compound; case; functional; remark; result
regular Si–Si pair bond in the near-interface region of Si₄O₅N₂ on Si(001); 1.0 Å into the Si from interface 1, total charge 0, reaction: among the atoms of Si-Si + HCl, a step that breaks Si-Si and Cl-H and forms Si-H, Si-Cl and Si-H; DFT (r2SCAN); "one path at one site in one model; a more direct path may be much lower; not checked against measurements"; "Ea (forward) 1.06 eV; reverse activation energy 0.82 eV"
Ru(OH)* on Ru(10-15); -; RPBE//rev-vdW-DF2; the same calculation in rev-vdW-DF2 missed its lab check; formation energy w.r.t. Ru(s) + H₂O(g) + H₂(g) -0.10 eV